Simulation summary

With hybrid DFT (HSE06), we obtain for the (010) surface of Ru3Pt2Ni [Cm] (5.4 Å film) a calculated band gap of 0.00 eV.